Calculated properties

Crystal; Symmetry; System; Functional; Remark; Result
orthorhombic Pt6Ni5P; Immm; -; HSE06 hybrid DFT; -; "density of states within about 0.4 eV of the Fermi energy 0.265 states/eV per atom; spin polarisation near the Fermi level -28.78 %; largest atomic spin magnetic moment 1.358 μ_B"
TaNi6Ga; P4/mmm; Nb substituting for Ta, 1 in 4; r2SCAN meta-GGA; doubtful: the average over energy may be far from the value at the Fermi level itself, and can even change the other way; density of states within about 0.4 eV of the Fermi energy 0.429 states/eV per atom
tetragonal MgNi4P2; P4_2/mnm; neutral Ni_Mg, simulation box of 28 atoms; DFT (PBEsol); -; density of states within about 0.4 eV of the Fermi energy 0.560 states/eV per atom
orthorhombic U3Ga5; Cmmm; Ge_Ga (site 2 of 3), dopant: Ge, 10%; rVV10; doubtful: it relaxed to a cell whose proportions differ from the given one's by over 8%; "density of states within about 0.4 eV of the Fermi energy 1.558 states/eV per atom; spin polarisation near the Fermi level 35.70 %; net spin magnetization integrated over the cell 12.6 μ_B; largest atomic spin magnetic moment 1.949 μ_B"
hexagonal hafnium nitride; P6_3/mmc; -; r2SCAN meta-GGA; -; density of states within about 0.4 eV of the Fermi energy 0.225 states/eV per atom
tetragonal Sr2Rh3PdGe4; P-4m2; neutral V_Ge (site 2 of 3), simulation box of 30 atoms; r2SCAN meta-GGA; -; density of states within about 0.4 eV of the Fermi energy 0.591 states/eV per atom
orthorhombic MnFeCo3Ni3; Pmmm; Cr_Mn, 1-in-4 replacement; r2SCAN meta-GGA; doubtful; "density of states within about 0.4 eV of the Fermi energy 0.726 states/eV per atom; spin polarisation near the Fermi level -55.05 %; net spin magnetization integrated over the cell 47.81 μ_B; largest atomic spin magnetic moment 3.530 μ_B"
monoclinic Sc6IrCo5; C2/m; -; DFT (PBEsol); -; "density of states within about 0.4 eV of the Fermi energy 0.506 states/eV per atom; spin polarisation near the Fermi level 2.46 %"
orthorhombic Y2Ir3PtSi4; C222; -; r2SCAN+SOC; -; density of states within about 0.4 eV of the Fermi energy 0.419 states/eV per atom
tetragonal cadmium germanium arsenide; P-4m2; -; vdW-DF3-opt1; -; density of states within about 0.4 eV of the Fermi energy 0.252 states/eV per atom
rhombohedral BiSbAs2; R3m; Ge_Sb, 1-in-7 replacement; DFT-LDA; -; density of states within about 0.4 eV of the Fermi energy 0.198 states/eV per atom
TiNbWAl5; P4/mmm; Ga substituting for Al (next to 6 Al, 2 Nb, 2 Ti and 2 W), 1 in 20; r2SCAN+SOC; -; density of states within about 0.4 eV of the Fermi energy 0.502 states/eV per atom
Mn4Fe2Pt2PdNi; I4mm; -; DFT (PBEsol); -; "density of states within about 0.4 eV of the Fermi energy 0.944 states/eV per atom; spin polarisation near the Fermi level -1.99 %; largest atomic spin magnetic moment 3.784 μ_B"
trigonal Hf5Si3; P-31m; Sr_Hf (15-fold site), 1-in-30 replacement; DFT (PBEsol); -; density of states within about 0.4 eV of the Fermi energy 0.493 states/eV per atom
HfTi7N4; Imm2; -; DFT-LDA; -; density of states within about 0.4 eV of the Fermi energy 0.518 states/eV per atom
hexagonal SrMgCu2; P6_3/mmc; neutral Cu_Mg, simulation box of 32 atoms; r2SCAN meta-GGA; -; density of states within about 0.4 eV of the Fermi energy 0.439 states/eV per atom
Ti2CF2 MXene; -; neutral F_i, simulation box of 35 atoms; HSE06+D3(BJ); -; density of states within about 0.4 eV of the Fermi energy 0.226 states/eV per atom
WPd12Sn3; P4/mmm; Pt substituting for Pd (site 3 of 5), 8.33% Pt; HSE06 hybrid DFT; -; density of states within about 0.4 eV of the Fermi energy 0.383 states/eV per atom
orthorhombic WTiMo2S8; Pmm2; -; rVV10; -; density of states within about 0.4 eV of the Fermi energy 0.329 states/eV per atom
HfTiN2Se; C2/m; -; r2SCAN+SOC; -; density of states within about 0.4 eV of the Fermi energy 0.078 states/eV per atom
ZrTiSe4; P2/m; As substituting for Se (next to 1 Ti and 2 Zr), 1 in 16; r2SCAN+D3(BJ); -; density of states within about 0.4 eV of the Fermi energy 0.216 states/eV per atom
orthorhombic Co2PtNi2Al3; Cmmm; neutral V_Al (14-fold site), simulation box of 32 atoms; DFT (PBEsol); -; density of states within about 0.4 eV of the Fermi energy 0.929 states/eV per atom
trigonal HfCuZn; P31m; -; HSE06 hybrid DFT; -; density of states within about 0.4 eV of the Fermi energy 0.464 states/eV per atom
Ba2Zn3In2; C2/m; -; r2SCAN meta-GGA; -; density of states within about 0.4 eV of the Fermi energy 0.671 states/eV per atom
Ba5V5O14; P-3m1; Nb substituting for V (site 2 of 3), 1 in 5; MGGAC; -; "density of states within about 0.4 eV of the Fermi energy 0.269 states/eV per atom; spin polarisation near the Fermi level 92.72 %; net spin magnetization integrated over the cell 5.033 μ_B; largest atomic spin magnetic moment 1.994 μ_B"
tetragonal Au14ZnIn; P4/mmm; neutral B_i, simulation box of 32 atoms; DFT (PBEsol); -; density of states within about 0.4 eV of the Fermi energy 0.301 states/eV per atom
BaPdAg2In4; R-3m; Fe substituting for Pd, 1 in 4; DFT (PBEsol); -; "density of states within about 0.4 eV of the Fermi energy 0.426 states/eV per atom; spin polarisation near the Fermi level -3.04 %; largest atomic spin magnetic moment 2.253 μ_B"
orthorhombic Ba2Pd3Ga4Sn; C222; neutral V_Ga (site 1 of 3), simulation box of 30 atoms; DFT (PBEsol); -; density of states within about 0.4 eV of the Fermi energy 0.510 states/eV per atom
monoclinic Sn3Ge3Si2; Pm; In_Sn (next to 3 Ge and 1 Sn), 1-in-12 replacement; DFT-LDA; -; density of states within about 0.4 eV of the Fermi energy 0.145 states/eV per atom
orthorhombic SrCaIr2In8; Pmm2; -; DFT-LDA; -; "density of states within about 0.4 eV of the Fermi energy 0.267 states/eV per atom; enthalpy of mixing ΔH_mix from the Pmma end members SrIrIn4 and CaIrIn4 1.394 meV per atom"
monoclinic SrZnSn2; P2_1/m; Ga_Zn, dopant: Ga, 12.5%; DFT-LDA; -; density of states within about 0.4 eV of the Fermi energy 0.273 states/eV per atom
tetragonal VMn2Al5; I4/mmm; Cd_Mn, 1-in-8 replacement; r2SCAN meta-GGA; doubtful; "density of states within about 0.4 eV of the Fermi energy 0.439 states/eV per atom; spin polarisation near the Fermi level -22.98 %; net spin magnetization integrated over the cell 15.38 μ_B; largest atomic spin magnetic moment 2.994 μ_B"